First-principles data

At the r²SCAN+rVV10 level, Ag(111) on NaF(001) (rock salt structure) (remark: this method failed a lab check: a work of adhesion's change between two substrates) shows a W_sep of 0.360 J m-2, a work of adhesion (lesser of the work of separation and twice the metal surface energy) of 0.356 J m-2 and an equilibrium wetting angle θeq of 135 °. According to r²SCAN+rVV10 with HSE06 band edges, tetragonal AlGaAs2(001) [zincblende (100)] on top of orthorhombic PdS2(001) has a valence-band edge of the film above that of the substrate of 0.462 eV and a conduction-band edge of the film above that of the substrate of 1.31 eV.